Computed values

Task: estimate the LAK on r2SCAN geometries result for an O atom (bonded to 1 In and 2 Ga; to 3 Ga without the defect; 3.50 Å from the defect) at interstitial H (charge +1; as a hydroxyl; nearest metals Ga at 2.4 Å, Ga at 2.6 Å, In at 2.6 Å, Zn at 2.8 Å and In at 3.3 Å) in amorphous indium gallium zinc oxide with an atomic ratio of In:Ga:Zn = 1:4:1 (remark: such values missed their lab check; a learned potential made the glass; includes a lasting rearrangement of the glass).
Answer: quadrupole coupling C_Q of ¹⁷O 5.12 MHz

Task: estimate the r2SCAN with semicore states result for an O atom (bonded to 1 Ga and 2 Zn at 1.85 to 1.93 Å) in a-GaZnO (Ga:Zn = 1:2) (quenched, defect-free, sample ID 7) (remark: such values missed their lab check; a learned potential made the glass).
Answer: quadrupole coupling C_Q of ¹⁷O 4.80 MHz

Q: What does HSE06 on r2SCAN geometries give for an O atom (bonded to 1 Ga and 2 Zn; 3.36 Å from the defect) at interstitial H (charge +1; as a hydroxyl; nearest metals Ga at 2.4 Å, Zn at 2.6 Å, Ga at 3.2 Å, Zn at 3.4 Å and Zn at 3.6 Å) in a-GaZnO (Ga:Zn = 1:1) (remark: such values missed their lab check; a learned potential made the glass; includes a lasting rearrangement of the glass)?
A: The quadrupole coupling C_Q of ¹⁷O is 4.57 MHz.

Task: estimate the LAK on r2SCAN geometries result for an O atom (bonded to 1 In and 2 Ga; 3.03 Å from the defect) at an O vacancy holding one H (charge -1; as H on metal; the missing O was bonded to 2 In, 1 Ga and 1 Zn; nearest metals Zn at 1.8 Å, Ga at 2.0 Å, In at 2.2 Å, In at 2.6 Å and In at 3.3 Å) in amorphous indium gallium zinc oxide with an atomic ratio of In:Ga:Zn = 3:2:1 (remark: such values missed their lab check; a learned potential made the glass; it may ionize in a larger cell; metals trap two of the electrons, and in HSE06 such forms are almost never as stable as charge +1; includes a lasting rearrangement of the glass).
Answer: quadrupole coupling C_Q of ¹⁷O 5.20 MHz

Task: estimate the LAK on r2SCAN geometries result for an O atom (bonded to 1 In and 2 Ga; 3.98 Å from the defect) at an O vacancy holding two H (charge +2; as one H on metal and a hydroxyl; the missing O was bonded to 1 In and 2 Ga; nearest metals Ga at 1.8 Å, Ga at 2.0 Å, In at 2.6 Å, In at 3.3 Å and In at 3.3 Å) in a-InGaO (In:Ga = 2:1) (remark: such values missed their lab check; a learned potential made the glass; includes a lasting rearrangement of the glass).
Answer: quadrupole coupling C_Q of ¹⁷O 4.14 MHz

Task: estimate the LAK on r2SCAN geometries result for an O atom (bonded to 1 In and 3 Zn; 3.68 Å from the defect) at interstitial H (charge +1; as a hydroxyl; nearest metals Zn at 2.2 Å, Zn at 2.3 Å, Zn at 2.5 Å, Zn at 2.7 Å and Zn at 2.7 Å) in amorphous In-Zn oxide (In:Zn = 1:3) (remark: such values missed their lab check; a learned potential made the glass).
Answer: quadrupole coupling C_Q of ¹⁷O 3.01 MHz

Q: What does r2SCAN with semicore states give for an O atom (bonded to 1 In, 1 Ga and 1 Zn at 1.88 to 2.16 Å) in amorphous In-Ga-Zn oxide (In:Ga:Zn = 1:1:4) (defect-free, quenched sample 6) (remark: such values missed their lab check; a learned potential made the glass)?
A: The quadrupole coupling C_Q of ¹⁷O is 2.84 MHz.

Task: estimate the HSE06 on r2SCAN geometries result for an O atom (bonded to 1 Ga and 3 Zn; 3.63 Å from the defect) at an O vacancy with one H 4.0 Å away (charge -1; as H on metal; the missing O was bonded to 2 In and 1 Ga; the metals nearest to the vacant site are Zn at 1.7 Å, In at 2.0 Å, In at 2.5 Å, Zn at 3.0 Å and Ga at 3.5 Å) in a-InGaZnO4 (cooling rate 270 K/ps) (remark: such values missed their lab check; a learned potential made the glass; it may ionize in a larger cell; metals trap two of the electrons, and in HSE06 such forms are almost never as stable as charge +1).
Answer: quadrupole coupling C_Q of ¹⁷O -2.97 MHz

Q: What does HSE06 on r2SCAN geometries give for an O atom (bonded to 4 Zn; 3.98 Å from the defect) at an O vacancy holding two H (charge +2; as one H on metal and a hydroxyl; the missing O was bonded to 2 In and 2 Zn; nearest metals Zn at 1.8 Å, In at 2.4 Å, In at 2.4 Å, Zn at 2.8 Å and Zn at 3.6 Å) in a-InZnO (In:Zn = 1:5) (remark: such values missed their lab check; a learned potential made the glass)?
A: The quadrupole coupling C_Q of ¹⁷O is 1.94 MHz.

Q: What does r2SCAN meta-GGA give for an O atom (bonded to 3 Ga; 2.18 Å from the defect) at an O vacancy holding two H (charge +2; as one H on metal and a hydroxyl; the missing O was bonded to 3 Ga; nearest metals Ga at 1.8 Å, Ga at 2.3 Å, Ga at 2.7 Å, Ga at 3.0 Å and Ga at 3.0 Å) in a-InGaO (In:Ga = 1:2) (remark: such values missed their lab check; a learned potential made the glass)?
A: The quadrupole coupling C_Q of ¹⁷O is 4.27 MHz and the field-gradient asymmetry η is 0.29.

Q: What does r2SCAN meta-GGA give for an O atom (bonded to 1 In and 2 Ga; 3.85 Å from the defect) at an O vacancy holding one H (charge -1; as H on metal; the missing O was bonded to 1 In and 2 Ga; nearest metals Ga at 1.6 Å, In at 1.7 Å, Ga at 2.2 Å, Ga at 3.3 Å and In at 3.4 Å) in a-InGaO (In:Ga = 1:5) (remark: such values missed their lab check; a learned potential made the glass; metals trap two of the electrons, and in HSE06 such forms are almost never as stable as charge +1; includes a lasting rearrangement of the glass)?
A: The quadrupole coupling C_Q of ¹⁷O is 5.41 MHz and the field-gradient asymmetry η is 0.50.

Q: What does HSE06 on r2SCAN geometries give for an O atom (bonded to 3 Ga; 2.87 Å from the defect) at two interstitial H from a split H2 (charge 0; as one H on metal and a hydroxyl; the metals nearest to either H are Ga at 1.6 Å, Ga at 2.4 Å, Ga at 2.5 Å, Zn at 2.8 Å and Ga at 3.0 Å) in a-GaZnO (Ga:Zn = 5:1) (remark: such values missed their lab check; a learned potential made the glass)?
A: The quadrupole coupling C_Q of ¹⁷O is 5.30 MHz.